orthorhombic ZnMn2F6 in No. 71 | r2SCAN+rVV10 | volume: 10.9 Å³/atom
monoclinic Rb2Fe4O7 in No. 12 | r2SCAN+U | volume: 13.2 Å³/atom